Simulation summary

crystal & functional & remark & bond cleavage energy at 0 K [eV] \\
\hline
the gas-phase dissociation AlMeCl → AlMe + Cl & B2GP-PLYP-D3(BJ)//ωB97X-D3(BJ) & not checked against measurements & 3.62 \\
reaction Ir(NH2)(g) → Ir(g) + NH2(g) & B2GP-PLYP-D3(BJ)//ωB97X-D3(BJ) & not checked against measurements & 3.11 \\